DFT results

Formula, System, Theory, Remark, Energy (enthalpy) relative to AbA BcB stacking [meV per unit cell], Interlayer spacing between the facing atomic planes [Å]
MoSSe bilayer (SeMoS/SMoSe from the bottom) with AbA AbA registry, "under a vertical pressure of 8 GPa, sites lettered from the bottom, anions in capitals", r2SCAN+rVV10, not checked against measurements, 337.53, 3.135